DFT results

[PBEsol on r2SCAN+rVV10 geometries] rutile-type TiO2 with 1 Dy and 1 Ta substituted on the Ti sublattice per 16-formula-unit cell, lowest-energy arrangement identified, zero stress, space group Cm (No. 8), axes of the ideal rutile cell with a ≤ b (remark: not checked against measurements; the rutile cell can't hold a distortion that may lower it): ⟨Z*_aa⟩ of Ta = 7.42 e, ⟨Z*_bb⟩ of Ta = 7.42 e, Born effective charge along c averaged over all Ta ions = 8.60 e, ⟨Z*_aa⟩ of O = -3.06 e, ⟨Z*_bb⟩ of O = -3.06 e, Born effective charge along c averaged over all O ions = -3.64 e